Relaxed structures from a DFT study of interstitial H near the interface of amorphous SiO2 on β-Ga2O3(010)

They can include metastable forms and reference structures, such as a clean host or a free molecule. Learned potentials proposed many of the starting structures, and made any amorphous part.

A periodic cell (Ga128HO352Si80, charge -1), relaxed in HSE06:
561
Lattice="9.5114 11.2917 0 -14.9839 11.2917 0 0 0 24.9266" pbc="T T T"
O 1.175 3.124 0.138
O -1.519 14.386 0.118
O -3.519 5.126 0.341
O -6.229 16.426 0.349
O -2.316 2.729 0.442
O -5.032 14.036 0.427
Ga -5.525 5.092 0.536
Ga -2.499 6.733 0.516
O -4.616 10.502 0.533
Ga -8.251 16.532 0.548
Ga -5.218 18.04 0.504
Ga 0.106 4.508 0.619
O 7.743 10.551 0.566
Ga -2.503 15.836 0.567
Ga -10.874 12.199 0.684
Ga 1.379 12.174 0.681
O -7.645 7.039 0.789
O 4.751 7.142 0.847
O -3.868 8.073 0.79
O -8.248 9.609 0.815
O 3.967 9.681 0.772
O -8.853 12.621 0.822
O 3.378 12.642 0.822
O -9.554 15.397 0.81
O 2.506 15.474 0.788
O -6.554 19.392 0.799
Ga 2.795 6.234 0.941
O -1.601 17.388 0.91
O 0.466 8.789 0.96
Ga -6.67 10.39 1.003
Ga 5.576 10.367 0.99
Ga -2.164 11.227 1.022
Ga -14.442 11.265 1.026
O -12.78 11.97 1.024
O -0.521 11.951 1.028
O -2.219 20.07 0.979
O 0.911 6.014 1.136
Ga 0.154 17.708 1.23
O -1.588 6.835 2.099
O -4.24 18.111 2.069
O -0.802 4.09 2.228
Ga 0.404 7.452 2.208
Ga 2.893 9.48 2.187
Ga -9.34 9.558 2.232
O -2.25 9.803 2.203
O -3.443 15.432 2.166
Ga -2.325 18.746 2.223
O -4.956 21.122 2.211
O -0.005 1.221 2.329
O -5.332 5.899 2.287
O 1.797 10.93 2.35
O -2.73 12.482 2.321
Ga 1.716 15.118 2.313
Ga -10.508 15.156 2.265
O -8.005 17.251 2.315
Ga -2.542 3.386 2.43
O 3.186 5.152 2.429
Ga -6.584 7.224 2.404
Ga 5.679 7.265 2.421
O 2.44 7.653 2.379
O -5.916 8.95 2.372
O 6.367 8.999 2.385
O -10.465 10.962 2.363
Ga 4.347 12.818 2.404
Ga -7.886 12.86 2.398
O -11.193 13.438 2.354
O 1.049 13.407 2.376
O -7.112 14.527 2.395
O 5.075 14.518 2.392
Ga -5.216 14.709 2.39
O -9.81 7.726 2.51
Ga -3.985 9.083 2.499
O -6.627 11.504 2.512
O 5.633 11.503 2.498
Ga -13.09 13.095 2.461
Ga -0.843 13.056 2.477
O 0.433 16.437 2.521
Ga -6.695 20.416 2.509
Ga 0.262 4.328 3.743
Ga -2.411 6.566 3.734
Ga -1.081 9.929 3.705
Ga -2.45 15.606 3.737
Ga -7.737 15.896 3.737
Ga -5.105 17.878 3.717
Ga -3.806 21.255 3.715
Ga -1.012 0.919 3.803
O 1.523 2.996 3.839
Ga -5.029 4.582 3.775
O -3.044 4.819 3.783
O 0.042 8.503 3.779
O 3.957 9.637 3.81
O -8.29 9.655 3.843
Ga -3.744 12.189 3.793
O -4.938 13.57 3.833
O -1.202 14.268 3.846
O -5.719 16.127 3.75
O -1.864 17.36 3.847
O -2.698 19.81 3.791
O -2.27 2.245 3.869
O 0.877 6.051 3.914
Ga 2.876 6.346 3.892
O -7.52 6.949 3.933
O 4.738 6.956 3.933
O -3.679 7.897 3.88
Ga -6.472 10.235 3.945
Ga 5.778 10.23 3.93
O -4.429 10.451 3.879
O 7.841 10.468 3.901
O -12.701 11.722 3.893
O -0.457 11.688 3.895
Ga 1.574 11.949 3.872
Ga -10.677 12.002 3.877
O -8.86 12.618 3.92
O 3.375 12.607 3.927
O -9.551 15.3 3.868
O 2.666 15.289 3.901
O -6.358 19.212 3.868
Ga 0.138 17.634 4.015
O -0.711 4.048 5.291
O -1.472 6.738 5.309
Ga 0.378 7.342 5.341
Ga 2.988 9.386 5.338
O -2.053 9.715 5.298
Ga -13.194 13.031 5.337
Ga -0.946 13.001 5.348
Ga -5.256 14.752 5.346
O -3.42 15.352 5.283
O -7.955 17.011 5.341
O -4.188 18.033 5.308
O -4.772 21.027 5.309
O -0.039 1.116 5.357
Ga -2.543 3.453 5.368
O 3.173 5.139 5.404
O -5.251 5.712 5.36
Ga -6.475 7.068 5.446
Ga 5.782 7.062 5.434
O -9.896 7.641 5.419
O 2.363 7.633 5.389
O -5.91 8.855 5.39
O 6.356 8.852 5.382
Ga -3.897 9.114 5.392
Ga -9.274 9.407 5.361
O 1.747 10.741 5.395
O -10.508 10.761 5.394
O -2.775 12.384 5.35
Ga 4.389 12.744 5.441
Ga -7.849 12.761 5.435
O -11.212 13.3 5.375
O 1.027 13.275 5.387
O -7.215 14.497 5.355
O 5.001 14.491 5.374
Ga 1.653 15.042 5.431
Ga -10.576 15.073 5.389
Ga -2.368 18.663 5.353
Ga -6.619 20.421 5.389
O -6.652 11.372 5.461
O 5.586 11.359 5.453
O 0.417 16.412 5.462
O -2.285 2.202 6.826
O 1.546 2.898 6.826
Ga 0.316 4.254 6.795
O -3.03 4.732 6.832
Ga -2.472 6.507 6.838
O -3.673 7.896 6.845
Ga -1.058 9.868 6.847
O -5 13.503 6.81
O -1.192 14.173 6.83
Ga -2.407 15.542 6.799
Ga -7.752 15.791 6.844
O -5.746 16.027 6.817
Ga -5.202 17.804 6.832
O -6.392 19.199 6.84
Ga -1.047 0.868 6.865
Ga -5.032 4.491 6.867
O 0.901 6.001 6.896
Ga 2.921 6.28 6.925
O 0.116 8.472 6.897
O -8.3 9.562 6.921
O 3.953 9.558 6.908
Ga -6.447 10.128 6.913
Ga 5.805 10.12 6.905
O -4.413 10.403 6.886
O 7.839 10.409 6.888
O -0.442 11.646 6.899
O -12.685 11.666 6.9
Ga -10.715 11.924 6.91
Ga 1.531 11.899 6.911
Ga -3.782 12.153 6.862
O -8.897 12.503 6.925
O 3.342 12.498 6.933
O -1.834 17.297 6.897
O -2.614 19.779 6.913
Ga -3.786 21.181 6.859
O -7.471 6.862 6.973
O 4.79 6.861 6.961
O -9.599 15.217 6.955
O 2.63 15.211 6.986
Ga 0.178 17.568 6.985
Ga -2.505 3.333 8.323
O -0.673 3.953 8.308
Ga -3.912 9.082 8.347
Ga -13.205 12.991 8.279
Ga -0.957 12.975 8.288
O -7.236 14.375 8.322
O 4.999 14.372 8.338
Ga -5.233 14.628 8.311
O -3.402 15.248 8.306
Ga -6.643 20.379 8.344
O -0.013 0.992 8.385
O 3.153 5.088 8.438
O -5.158 5.672 8.394
O -1.497 6.633 8.398
Ga 0.356 7.235 8.42
O -9.906 7.589 8.431
O 2.346 7.587 8.41
O -5.926 8.816 8.405
O 6.33 8.817 8.399
Ga 2.947 9.349 8.443
O -2.056 9.629 8.385
O -6.687 11.327 8.424
O 5.56 11.324 8.419
O -2.75 12.274 8.384
O -7.877 16.968 8.377
O -4.23 17.929 8.395
Ga -2.385 18.532 8.433
O -4.787 20.93 8.392
Ga -6.426 7.003 8.508
Ga 5.831 7.001 8.493
Ga -9.308 9.356 8.457
O -10.519 10.742 8.477
O 1.729 10.731 8.48
Ga -7.932 12.666 8.474
Ga 4.311 12.658 8.48
O -11.227 13.291 8.463
O 1.014 13.278 8.476
O 0.406 16.37 8.476
Ga -10.536 15.082 8.581
Ga 1.7 15.066 8.614
O -5.656 15.851 9.748
O -2.151 2.092 9.831
O 1.439 2.753 9.811
Ga 0.283 4.17 9.838
O -2.927 4.559 9.757
O -3.733 7.795 9.761
O -4.881 13.385 9.824
O -1.303 14.039 9.814
Ga -2.453 15.46 9.841
O -6.464 19.092 9.759
Ga -0.977 0.737 9.935
Ga -4.885 4.353 9.877
O 0.894 5.886 9.922
Ga 2.894 6.289 9.943
Ga -2.538 6.382 9.892
Ga -1.079 9.691 9.943
Ga -6.464 10.13 9.86
Ga 5.788 10.128 9.854
O -4.434 10.354 9.869
O 7.815 10.356 9.867
Ga -10.789 11.999 9.946
Ga -3.714 12.026 9.935
Ga -7.615 15.648 9.861
O -1.848 17.18 9.933
Ga -5.274 17.675 9.887
O -7.465 6.875 9.998
O 4.79 6.877 9.984
O -0.06 8.215 10.017
O -8.32 9.598 9.984
O 3.932 9.598 9.973
O -12.706 11.467 9.981
O -0.463 11.462 9.979
Ga 1.458 11.98 9.957
O -8.965 12.493 9.999
O 3.278 12.488 10.006
Ga 0.15 17.578 9.978
O -2.8 19.51 10.028
Ga -3.813 20.991 9.95
O -9.459 15.404 10.052
O 2.781 15.399 10.079
O -7.12 14.379 11.215
O 5.125 14.377 11.228
Ga -2.517 3.184 11.299
O 3.489 5.046 11.318
O -9.87 7.539 11.334
O 2.387 7.537 11.312
Ga -4.124 8.746 11.298
Ga -13.216 12.91 11.257
Ga -0.972 12.909 11.26
Ga -5.252 14.475 11.292
O 0.749 16.34 11.345
Ga -9.679 17.029 11.348
Ga -6.858 20.039 11.297
O -0.641 3.806 11.423
Ga -6.943 5.736 11.361
O -5.013 5.706 11.391
O -2.348 9.571 11.388
O 0.865 13.147 11.41
O -11.378 13.152 11.404
O -3.378 15.097 11.425
O -7.748 16.998 11.382
O -5.085 20.869 11.391
O -5.941 9.161 11.5
O 6.309 9.162 11.498
O -6.837 11.409 11.484
O 5.412 11.409 11.484
Ga -8.001 12.846 11.549
O 0.063 0.81 11.594
Ga 0.596 7.136 11.636
Ga -9.19 9.194 11.591
Ga 3.063 9.191 11.578
O -2.674 12.096 11.595
Ga 4.244 12.842 11.555
O -2.401 6.157 11.697
O -5.135 17.45 11.691
Ga -2.154 18.432 11.65
O -10.642 10.344 11.849
O 1.61 10.347 11.84
Ga -11.534 14.796 12.173
Ga 0.713 14.788 12.184
O 1.647 3.139 12.542
Si -3.836 6.236 12.474
Si -2.254 10.751 12.495
O -1.093 14.43 12.546
Si -6.572 17.526 12.467
Si -4.994 22.05 12.497
Si -6.691 10.172 12.571
Si 5.557 10.171 12.569
O -0.057 8.462 12.717
O -2.807 19.759 12.728
Si 0.305 4.112 12.771
O 0.608 5.657 12.757
O -4.118 7.765 12.826
Si -2.434 15.403 12.774
O -2.135 16.949 12.765
O -6.854 19.054 12.823
O -2.425 2.32 12.898
O -12.965 11.044 12.882
O -0.714 11.037 12.878
O -5.161 13.606 12.891
O -8.089 9.547 12.98
O 4.159 9.544 12.973
Si -11.723 9.914 12.999
Si 0.531 9.91 12.994
O -9.068 12.849 12.98
O 3.18 12.845 12.989
O -7.156 6.258 13.119
O 5.081 6.252 13.109
O -3.218 10.433 13.705
O -10.384 15.043 13.716
O 1.871 15.043 13.718
O -5.959 21.73 13.705
O -3.754 5.295 13.778
O -5.815 10.655 13.811
O 6.429 10.654 13.813
O -6.488 16.58 13.767
O -0.376 3.458 14.075
O -3.117 14.748 14.077
Si -9.248 13.837 14.19
Si 3.005 13.837 14.196
Si -1.717 2.567 14.304
Si -4.456 13.853 14.299
Si -10.434 16.683 14.316
Si 1.817 16.683 14.318
O -11.224 9.962 14.536
O 1.025 9.958 14.534
O -7.901 14.571 14.586
O 4.354 14.569 14.589
Si -4.467 10.878 14.654
Si 7.777 10.881 14.656
O 3.01 5.534 14.815
O 0.273 16.823 14.803
O -1.455 1.13 15.023
Si -3.952 4.268 14.996
O -4.188 12.418 15.02
Si -6.691 15.557 14.988
O -2.641 3.415 15.312
O -5.385 14.697 15.306
O -9.906 13.1 15.439
O 2.342 13.111 15.448
O -6.715 5.444 15.57
O 1.289 7.477 15.621
O -9.448 16.74 15.562
O -1.451 18.767 15.611
Si -11.019 9.091 15.875
Si 1.234 9.094 15.878
O -4.58 9.938 15.944
O 7.669 9.942 15.947
Si 2.339 6.318 16.083
Si -0.402 17.606 16.069
O -4.307 5.008 16.377
O -5.208 7.422 16.417
O -7.038 16.303 16.366
O -7.943 18.716 16.414
O -9.61 9.538 16.52
O 2.645 9.544 16.517
O -7.09 9.24 16.572
O 5.164 9.246 16.582
Si -5.615 5.897 16.66
O -8.656 7.095 16.739
O 3.597 7.101 16.749
Si -8.348 17.189 16.653
Si -5.524 8.946 16.794
Si 6.728 8.947 16.799
O -12.133 9.451 16.988
O 0.126 9.455 16.997
Si -10.339 13.291 16.967
Si 1.903 13.3 16.975
O 1.655 5.255 17.123
O -11.857 12.761 17.063
O 0.387 12.767 17.068
O -1.085 16.536 17.101
Si -8.449 8.646 17.178
Si 3.802 8.653 17.185
O -10.261 14.85 17.401
O 1.975 14.858 17.414
O -9.384 12.463 17.971
O 2.858 12.471 17.978
O -6.139 5.605 18.165
O -8.866 16.887 18.159
O 0.829 1.848 18.313
O -1.908 13.142 18.317
O -1.696 2.07 18.369
O -5.301 9.114 18.363
O 6.961 9.104 18.368
O -4.435 13.38 18.383
O -3.435 10.927 18.478
O 8.828 10.913 18.49
Si -12.63 12.668 18.476
Si -0.385 12.669 18.482
O -6.983 13.257 18.533
O 5.265 13.261 18.513
Si -12.28 9.656 18.589
Si -0.024 9.657 18.599
Si -1.628 16.739 18.64
O -0.493 5.363 18.749
Si 1.117 5.453 18.665
Si -9.692 15.62 18.724
Si 2.553 15.626 18.734
O -3.237 16.643 18.726
O -8.552 8.618 18.797
O 3.699 8.633 18.802
Si -0.485 1.17 18.924
Si -3.226 12.47 18.925
O -1.135 18.234 18.949
O 1.621 6.939 18.988
O -1.197 8.657 19.037
O -12.688 11.155 18.977
O -0.437 11.156 18.983
O -3.933 19.942 19.034
Si -2.951 2.626 19.209
Si -8.449 13.019 19.173
Si 3.805 13.029 19.17
Si -5.692 13.927 19.226
O -2.817 4.228 19.3
O -5.561 15.529 19.316
O -10.933 9.413 19.446
Si 7.856 9.947 19.375
Si -4.404 9.96 19.365
O 1.317 9.409 19.462
O -11.854 13.612 19.52
O 0.388 13.616 19.526
Si -9.893 8.192 19.612
Si 2.371 8.2 19.639
O -8.874 14.53 19.595
O 3.386 14.541 19.594
O -10.868 16.087 19.715
O 1.384 16.086 19.738
O 1.63 4.419 19.808
Si -1.683 5.242 19.841
O -1.105 15.72 19.791
Si -4.402 16.522 19.845
O -2.446 6.632 20.043
O -5.143 17.917 20.089
Si -2.149 8.19 20.234
O -3.558 8.937 20.247
Si -4.868 19.481 20.246
Si 3.018 3.741 20.302
Si 0.272 15.035 20.307
O -6.285 20.21 20.256
O -5.321 10.832 20.362
O 6.94 10.819 20.371
O -8.541 12.005 20.411
O 3.723 12.025 20.413
O -0.554 1.143 20.557
O -3.292 12.431 20.558
O 6.567 13.385 20.737
O -5.678 13.398 20.756
O -9.593 7.796 21.13
O 2.699 7.821 21.153
Si -4.781 12.126 21.203
Si 7.469 12.123 21.201
O -1.029 4.857 21.284
O -3.707 16.109 21.261
O -1.459 8.534 21.643
O -4.165 19.859 21.643
Si -9.239 11.657 21.838
Si 3.016 11.687 21.838
O -10.746 12.219 21.839
O 1.509 12.25 21.824
O -11.725 14.695 21.86
O 0.481 14.701 21.872
O -9.037 10.084 22.127
O 3.206 10.122 22.133
Si -9.377 8.563 22.532
Si 2.909 8.594 22.558
Si -1.167 4.204 22.739
O -4.887 11.865 22.74
O 7.362 11.878 22.741
Si -3.851 15.507 22.739
O -0.24 2.888 22.811
Si -11.534 13.311 22.774
Si 0.697 13.304 22.774
O -3.001 14.138 22.838
O -2.744 3.801 22.929
O -5.436 15.178 22.948
O -8.432 12.457 22.973
O 3.818 12.504 22.971
O -0.825 12.74 22.957
O -13.062 12.775 22.969
O -8.142 7.734 23.226
O 4.197 7.862 23.234
Si -1.88 8.694 23.178
Si -4.592 19.997 23.178
O 1.57 8.429 23.45
O -3.418 9.294 23.37
O -6.123 20.606 23.369
O -10.693 8.42 23.453
Si 0.767 2.142 23.841
Si -1.973 13.393 23.844
O -1.914 7.268 23.87
O -0.836 9.697 23.881
O -4.634 18.561 23.853
O -3.555 20.987 23.907
O -8.537 17.66 24.041
O -0.909 4.986 24.126
O -5.874 6.253 24.052
O -3.495 16.331 24.075
Si -6.941 7.424 24.228
O -10.894 13.499 24.21
O 1.328 13.493 24.213
Si 5.347 7.515 24.288
O -6.014 8.801 24.29
O -7.452 14.4 24.336
Si -3.238 3.731 24.442
H 2.997 5.813 24.405
O 6.275 8.919 24.352
Si 0.71 9.426 24.448
O 1.529 10.777 24.449
Si -7.952 12.851 24.416
Si 4.297 12.852 24.426
O 4.764 14.43 24.403
Si -5.98 15.03 24.436
O -0.136 0.914 24.492
Si -11.525 9.43 24.467
O -10.694 10.773 24.477
O -2.88 12.167 24.512
Ga -4.777 12.255 24.47
Ga 7.48 12.264 24.474
Si -4.441 9.105 24.576
Si -7.121 20.447 24.599
O -6.629 11.933 24.779
O 5.623 11.937 24.778
